- diffusion of the pair of substitutional S and a vacancy on Ni sites along the (011) twin boundary in MnP-type NiSi: r²SCAN (remark: not checked against measurements) defect segregation energy with respect to bulk NiSi (negative = bound) -0.75 eV